Compound  Space group  Case  experiment  Functional  Remark  Result
Al3 Br2 Hg3 I1 S3  P31m  -  -  SOGGA  doubtful  average high-frequency dielectric constant 9.464; long-wavelength index of refraction (isotropic average) 3.076
Cl4 Cs1 K2 Tl1  P2/m  -  -  AK13  -  average high-frequency dielectric constant 2.309; long-wavelength index of refraction (isotropic average) 1.519
tetragonal YOF  -  +4.5% shear deformation between [110] and [001]  unstrained YOF (tetragonal, P4/nmm): refractive index = 1.728 (at 589 nm, middle principal value)  HLE16  -  average high-frequency dielectric constant 3.007; long-wavelength index of refraction (isotropic average) 1.734
O6 Se1 Sn1 Zn1  P312  cell parameters taken from CdSnSeO6  -  DFT-PBEsol  doubtful  average high-frequency dielectric constant 5.220
Ag2AsPN4  I-4  -  -  DFT (LDA)  -  average high-frequency dielectric constant 6.637; long-wavelength index of refraction (isotropic average) 2.576
Ba4 Br4 I1 P1  Cm  -  -  DFT (r2SCAN)  -  average high-frequency dielectric constant 3.697; long-wavelength index of refraction (isotropic average) 1.923
YInO3  Cm  -  -  r²SCAN+D3(BJ)-ATM  -  average high-frequency dielectric constant 4.321; long-wavelength index of refraction (isotropic average) 2.079
MgSnF6  Fm-3m  -  -  DFT (LDA)  -  average high-frequency dielectric constant 1.972; long-wavelength index of refraction (isotropic average) 1.404; refractive index difference n_e − n_o 0.000